DFT results

crystal; symmetry; case; method; remark; result
oxygen vacancy near the a-SiO₂/a-InGaZnO₄ interface; -; layer: amorphous SiO₂, distance from interface 2: 0.1 Å, bonded atoms: 2 In + 1 Si; DFT-HSE06; "one site in one model; a nearby site is lower; a lower state of another sort isn't counted; this method missed its lab check"; "thermodynamic transition level ε(+2/0) relative to the valence band maximum of amorphous InGaZnO₄ 1.96 eV; (+2/0) charge transition level below the CBM of amorphous InGaZnO₄ 0.67 eV; thermodynamic transition level ε(+2/0) relative to the valence band maximum of amorphous SiO₂ 3.11 eV; (+2/0) charge transition level below the CBM of amorphous SiO₂ 4.36 eV"
tBuNH2 adsorbed on bare anatase TiO2(101); -; coverage 0.86 per nm², intact; r²SCAN+rVV10; -; "distortion energy of the surface on adsorption 0.29 eV; adsorbate distortion energy 0.03 eV; interaction energy of adsorbate and substrate frozen in their adsorbed geometries -1.89 eV; nonlocal correlation contribution to the adsorption energy (dispersion) -0.34 eV"
an isolated pair of neutral Na and Hg atoms; -; lowest electronic state found, spin-unrestricted; scalar-relativistic Hartree-Fock; unlike r2SCAN's; net number of unpaired electrons at 0.7 Å 3
dissociation of BHN(C(CH₃)(NCH(CH₃)₂))(CH(CH₃)₂)* into iPr-amd* and BH* on the Co(0001) surface; -; iPr-amd: N,N'-diisopropylacetamidinate; rev-vdW-DF2; not checked against measurements; reaction energy with each species adsorbed separately 0.69 eV
clean C(100)-(2×1) surface of diamond, with symmetric dimers, after uptake of 15.8 O atoms/nm²; -; cell area 1.01 nm²; r²SCAN+rVV10; "a rebuilt layer, which a real surface needn't reach; r2SCAN+rVV10's magnetism here may be an artefact; this method missed its lab check on level shifts"; ΔE_vac vs. the unmodified surface (referenced to the potential deep in the slab) 2.98 eV
OsAl; Pm-3m; Os on Al's site paired with one Al vacancy; DFT-r2SCAN; "not checked against measurements; its lowest form is Os vacancy plus 2 × Os on Al's site; a lower path may exist; uses lower magnetic states in which it wasn't relaxed"; "ΔVm 1.6 Å3; attempt frequency from Vineyard theory 37 THz; magnitude of the imaginary frequency at the saddle point 2.5 THz"
wurtzite ZnO; -; Se atom occupying an O lattice site (Se_O), charge +1, spin 1/2, about C1 symmetry, nucleus: Zn with 3 O at 1.93 to 1.95 Å and 1 Se at 2.39 Å, 2.39 Å from the atom with the most spin; r²SCAN on HSE06 geometries; the isotropic part lacks core polarization; "isotropic part of the zinc-67 hyperfine coupling -14.5 MHz; axial component (A∥ − A_iso)/2 of the ⁶⁷Zn hyperfine tensor 2.97 MHz"
free-standing (100) slab of polar orthorhombic (Pca21) HfO₂ with 8 cation layers; -; unpassivated film, lattice optimized in the film plane, pre-relaxation areas, c is the polar axis; one-shot HSE06 on r²SCAN+rVV10 orbitals and geometries; not checked against measurements; "surface energy σ (mean of both faces) 1.36 J/m2; relative energy with the bulk monoclinic (P21/c) phase set to zero 340.6 meV per cation; E(parent bulk) − E(monoclinic P21/c bulk) 71.9 meV per cation"
gas-phase reaction Mo(NEtMe)6 → Mo(NHMe)(NEtMe)5 + C2H4; -; -; r²SCAN-D4//PBE0-D3(BJ); not checked against measurements; reaction enthalpy change, ΔH_rxn (298 K) 70.6 kJ mol⁻¹
the gas-phase silylation IrCl3 + SiH4 → Ir(SiH3)Cl2 + HCl; -; -; ωB97X-D3(BJ); -; "entropy of reaction at 298 K and 1 bar 9.2 J/(mol K); zero-point energy difference (products minus reactants) -0.5 kJ mol⁻¹"
an isolated pair of neutral Ge and Sb atoms; -; lowest electronic state found, relative to the separate atoms; scalar-relativistic PBE0; not checked against measurements; "interaction energy at a separation of 0.7 Å 784.7 eV; interaction energy at a separation of 0.8 Å 479.6 eV; interaction energy at a separation of 0.9 Å 292.1 eV; interaction energy at a separation of 1 Å 179.5 eV; interaction energy at a separation of 1.1 Å 112.5 eV; interaction energy at a separation of 1.2 Å 71.85 eV"
vacant O site near the interface of orthorhombic-phase Hf₀.₅Zr₀.₅O₂(100) on amorphous SiO₂; -; z = 3.0 Å into a-SiO₂ (z = 0 at interface 1), bonding neighbors: 2 Si; DFT-r2SCAN; "one site in one model; a metastable level in HSE06; the same calculation in HSE06 missed its lab check"; "trap energy above the o-Hf₀.₅Zr₀.₅O₂ valence band maximum, +2/+1 transition 1.89 eV; trap energy above the o-Hf₀.₅Zr₀.₅O₂ valence band maximum, +1/0 transition 1.22 eV"